Q: What does r2SCAN+rVV10 give for a C atom (bonded to 3 H and N; one of 2 alike) of intact adsorbed HNMe2 on adsorbate-free Co (0001) facet (θ = 1.19 nm⁻²)?
A: The shortest bond length C-H is 1.09 Å, the longest bond length C-H is 1.10 Å, the bond length C-N is 1.47 Å and the height above the adsorbate-free surface's top heavy atom is 3.0 Å.

Task: estimate the PBEsol ΔSCF on r2SCAN+rVV10 geometries result for a C atom (bonded to 2 H and 2 C, and to Ru of the surface) of intact adsorbed CpH on adsorbate-free Ru (0001) facet (θ = 0.99 nm⁻²) (remark: its lab check passed, but had no case like this).
Answer: core-level C 1s binding energy (from the Fermi level, calibrated to one measured line) 284.80 eV

Task: estimate the RPBE result for isolated Cu(ads) at step B (triangular microfacet) of Ti(0001) (remark: the same calculation in r2SCAN+rVV10 missed its lab check on metal adatoms).
Answer: adsorption energy at the step's foot, from the free atom (negative if bound) -3.368 eV

Task: estimate the r²SCAN result for an As3≡Ga• dangling bond near the Al2O3/In0.5Ga0.5As(110) interface (0.8 Å into the In0.5Ga0.5As from interface 2, the lower (110) face of In0.5Ga0.5As against Al2O3, total charge 0, reaction: Ga• + HF → Ga-F + H) (remark: one path at one site in one model; not checked against measurements).
Answer: reaction energy from separated reactants to separated products 0.57 eV

Task: estimate the transition-state theory on ωB97M-V//r2SCAN+rVV10 result for the reaction AsH3(g) + CH3* → AsH2* + CH4(g) (exchange with a surface group; the molecule's H atom bonds to the surface group's C atom, and the rest of the molecule stays on the surface) at a surface Al atom on otherwise adsorbate-free AlSb(110) surface (with an H-terminated Sb neighbour, 1.61 nm² supercell) (remark: not checked against measurements).
Answer: log10 of the rate of crossing the barrier in s⁻¹ (from the gas at 1 Torr, per free site, 400 °C) -1.2, log10 of the rate of crossing the barrier in s⁻¹ (from the gas at 1 Torr, per free site, 550 °C) -0.7, log10 of the rate of crossing the barrier in s⁻¹ (from the gas at 1 Torr, per free site, 700 °C) -0.3, log10 of the rate constant of crossing the barrier in s⁻¹ (from the adsorbed state, 400 °C) 2.8, log10 of the rate constant of crossing the barrier in s⁻¹ (from the adsorbed state, 550 °C) 4.4 and log10 of the rate constant of crossing the barrier in s⁻¹ (from the adsorbed state, 700 °C) 5.5

Task: estimate the r2SCAN on r2SCAN+rVV10 geometries result for a surface O atom (bonded to 3 La, and to Al of the adsorbate; 0.3 Å below the adsorbate-free surface's top heavy atom; one of 2 alike) beside the adsorbed product of the step O-H* + O-AlEt2* → (O)2AlEt* + C2H6 (earlier: AlEt3 monomer binds at O-H and loses Et as C2H6) on hydroxylated hexagonal La2O3(0001) (10.0 OH/nm²) (θ = 0.83 nm⁻²) (remark: one of several forms of this termination; the surface is metastable, as it has a lower form; the product may have lower forms).
Answer: Bader charge of O (ground state) -1.52 e and range of the initial-state O 1s shifts over the like atoms (highest less lowest) 0.11 eV

Q: What does LAK ΔSCF on r2SCAN geometries give for an O atom (neighbours Ga at 1.96 Å (which has 5 O), In at 2.22 Å (4 O), In at 2.25 Å (6 O), In at 2.27 Å (5 O); 2.55 Å from the defect) at an O vacancy holding one H (charge -1; as H on metal; the missing O was bonded to 3 In and 1 Ga; nearest metals In at 2.1 Å, In at 2.2 Å, Ga at 2.5 Å, In at 2.7 Å and In at 3.6 Å) in amorphous In-Ga oxide (In:Ga = 3:1) (remark: not checked against measurements; a learned potential made the glass; it may ionize in a larger cell; metals trap two of the electrons, and in HSE06 such forms are almost never as stable as charge +1; without the cell's charged background, about 0.2 eV higher per unit of positive charge)?
A: The core-level O 1s binding-energy shift (relative to its element's mean in the defect-free film) is 0.42 eV.

Task: estimate the ωB97M-V/C-PCM//B3LYP-D4 result for the wet-etch step in which aqueous OH⁻ breaks the Zr-O bond of the ZrO2 cluster model Zr(OH)3-OZr(OH)3 (6 additional explicit water molecules, 1 M etchant, hydrolysis) (remark: this method missed its lab check; the change with temperature is unreliable; the metal has fewer neighbors than in many solids, so may react far more easily than its film; the metal may hold too few waters; ωB97M-V's barriers on metals are below measured ones; forms with a further bridge, which can be much lower, were left out).
Answer: log10 of the Eyring rate per bond in s⁻¹ (80 °C, 1 mol/L of etchant) 5.1